Calculated properties

Compound  Case  Method  Closest manganese–sulfur distance, charge state +2 [angstrom]
galena (PbS)  Mn interstitial defect  r2SCAN+rVV10  2.42